First-principles data

Formula; Symmetry; Theory; Result
ZrRuO4; P-1; r²SCAN; net magnetic moment 0.0 μB/atom
MnSb2Se5; P1; r²SCAN+rVV10; "largest atomic moment 3.15 μB; magnetisation 0.00 T; lead of parallel spins over the best other order -3 meV per magnetic atom"
orthorhombic Ga3WN5; Cmc21; r²SCAN; calculated least direct gap 2.84 eV
tetragonal ZrGeO4 (zirconium orthogermanate); I41/a; HSE; calculated band gap 5.8 eV